Sc3Ga (space group Pm-3m, #221), neutral C at an interstitial site, supercell of 32 atoms, under scandium-rich conditions; GAM (remark: doubtful: it includes the strain energy of another functional's geometry); energy of formation -0.49 eV
TiHf2NbC4 (space group P2/m, #10), neutral Nb vacancy defect, pure-element reservoirs, 32-atom supercell; DFT (PBEsol); energy of formation 8.23 eV
CaB2N4H16 (space group C2/m, #12), neutral interstitial N, pure-element reservoirs, 69-atom supercell; DFT-LDA (remark: doubtful: it includes the strain energy of another functional's geometry); energy of formation 0.29 eV
NaCdSb (space group P4/nmm, #129), neutral Cd on the Sb site, pure-element reservoirs, 24-atom supercell; AM05 (remark: doubtful); energy of formation 1.16 eV
ScPdNiGa (space group F-43m, #216), neutral Ni on the Pd site, pure-element reservoirs, 32-atom supercell; r²SCAN+rVV10; energy of formation 0.56 eV
Ga5N4As (space group R3m, #160), neutral N vacancy defect (site 4 of 4), pure-element reservoirs, 30-atom supercell; r2SCAN meta-GGA; energy of formation 1.71 eV
Ni3Al8 (space group C2/m), neutral Ni vacancy (next to 11 Al and 1 Ni), 33-atom cell, Al-rich; r2SCAN meta-GGA (remark: doubtful: it includes the strain energy of another functional's geometry); energy of formation 0.73 eV
SrCoSi (space group P4/nmm, #129), neutral Sr vacancy defect, pure-element reservoirs, 24-atom supercell; r²SCAN+SOC; energy of formation 2.52 eV
Hf2S2SeTe (space group P1), neutral Se vacancy (site 2 of 2), 24-atom cell, from the pure elements; r²SCAN+D3(BJ); energy of formation 4.10 eV
LaAuSi (space group P63/mmc, #194), neutral interstitial La, pure-element reservoirs, 24-atom supercell; r2SCAN meta-GGA; energy of formation 2.47 eV
Ti2PdCu2Zn2 (space group R-3m, #166), neutral Pd on the Zn site, pure-element reservoirs, 28-atom supercell; HSE06 hybrid DFT (remark: doubtful: it includes the strain energy of another functional's geometry); energy of formation -0.21 eV
Ta3WMo4 (space group P4/mmm), neutral Ta-on-Mo antisite (8-fold site), 32-atom cell, from the pure elements; DFT (PBEsol); energy of formation 0.45 eV
GaAl6P7 (space group R3, #146), neutral Al vacancy defect (site 2 of 2), pure-element reservoirs, 28-atom supercell; r2SCAN meta-GGA; energy of formation 5.41 eV
YOs2Si2 (space group I4/mmm, #139), neutral interstitial Os, pure-element reservoirs, 25-atom supercell; BEEF-vdW (remark: doubtful: it includes the strain energy of another functional's geometry); energy of formation 4.18 eV
MgSn2HgTe4 (space group P2/m, #10), neutral Hg vacancy defect, pure-element reservoirs, 32-atom supercell; r2SCAN meta-GGA; energy of formation -0.05 eV
Nb2CrMn (space group P4/mmm, #123), neutral Cr on the Nb site, pure-element reservoirs, 32-atom supercell; r²SCAN+rVV10; energy of formation 1.00 eV
Sn3Ge4Si5 (space group P1, #1), neutral Ge vacancy defect (site 4 of 4), pure-element reservoirs, 24-atom supercell; DFT (PBEsol); energy of formation 1.46 eV
MnFeGa12 (space group Amm2, #38), neutral Ga vacancy defect (next to 1 Fe, 9 Ga and 1 Mn), pure-element reservoirs, 28-atom supercell; OFR2 (remark: doubtful: it includes the strain energy of another functional's geometry); energy of formation -0.40 eV
Ga8P3As5 (space group R3m, #160), neutral O at an interstitial site, pure-element reservoirs, 48-atom supercell; r2SCAN meta-GGA; energy of formation -1.55 eV
W6IrCo (space group Pm-3), neutral Ir-on-W antisite, 32-atom cell, from the pure elements; r²SCAN+rVV10; energy of formation -0.37 eV
Mg3ScZn8 (space group P3m1, #156), neutral Zn vacancy defect (site 3 of 4), pure-element reservoirs, 36-atom supercell; BEEF-vdW (remark: doubtful: it includes the strain energy of another functional's geometry); energy of formation 0.65 eV
YRhAu2 (space group I-4m2, #119), neutral Xe at an interstitial site, pure-element reservoirs, 32-atom supercell; DFT (PBEsol) (remark: doubtful: a label or description may not fit the structure that was computed); energy of formation 7.65 eV
AgCu2BiF8 (space group I-4, #82), neutral Cu vacancy defect (site 1 of 2), pure-element reservoirs, 24-atom supercell; HSE06 hybrid DFT (remark: doubtful: it includes the strain energy of another functional's geometry); energy of formation 3.79 eV
SrTcO3 (space group Imma), neutral O vacancy (4-fold site), 30-atom cell, from the pure elements; HSE06 hybrid DFT (remark: doubtful: it includes the strain energy of another functional's geometry); energy of formation 3.99 eV